{"formula": "intermetallic Zr₃Cd", "sg": "Pm3̄m", "xc": "PET-MAD-S 1.6 (machine-learned potential)", "cell volume per atom [Å³ per atom]": 22.1}
{"formula": "AgAlCl₃Br", "sg": "P1", "xc": "GGA-PBEsol", "effective mass of electrons [m0]": 0.43}